Simulation summary

1. ordered Hg₀.₈Zn₀.₂S [R3m, no. 160]: r2SCAN+rVV10 volume per atom 24 Å³ per atom